Simulation summary

According to PBEsol+DMFT, Co4AgSe8(0 0 1) in F-43m, #216 (5.0 Å film) has a calculated band-gap energy of 0.0 eV.